AlCuInLiTe4 (space group No. 82) (+3% uniaxial strain along [110]) was studied in HSEsol, where its calculated lowest direct bandgap equals 1.987 eV.